MnPt<sub>6</sub>In [P4/mmm]
functional: PET-OMat-S (machine-learned potential)
G<sub>VRH</sub>: 52.42 GPa
Hill Young's modulus E<sub>H</sub>: 143.8 GPa
C<sub>11</sub>: 230.7 GPa
C<sub>12</sub>: 160.7 GPa
C<sub>13</sub>: 164.8 GPa
C<sub>33</sub>: 231.4 GPa

Mg<sub>2</sub>TeO<sub>5</sub> [C2/c]
functional: PBEsol
formation energy per atom: -2.04 eV/atom

Mn<sub>4</sub>Pt<sub>2</sub>CuAg [C222], +3% biaxial strain parallel to (001)
functional: PBEsol
N(E) within ~0.2 eV of E<sub>F</sub>: 0.424 states/eV per atom
DOS spin polarization near E<sub>F</sub>: -3.29 %
largest local magnetic moment (spin contribution): 3.584 μB
E(ε) − E(0): 23.63 meV/atom
average of the two in-plane principal stresses (tension taken as positive): 8.672 GPa

Co2HfSi2 [I4/mmm]
functional: WC
remark: doubtful: the average over energy may be far from the value at the Fermi level itself, and can even change the other way
N(E) within ~0.2 eV of E<sub>F</sub>: 0.513 states/eV per atom